Simulation summary

Within r²SCAN, B at a vacancy trap on the Mo sublattice of Mo2C (Pbcn, No. 60) (B coordinated by 1 C and 4 Mo) is found to have a ħω_min of the three B normal modes (frozen host) of 41 meV, a B LVM energy (middle of 3 modes, fixed host) of 78 meV and a highest vibrational mode energy ħω of B (host atoms fixed) of 80 meV.